Zr3Ru2IrGa3 (P-62m, no. 189) / r2SCAN meta-GGA / K0: 170 GPa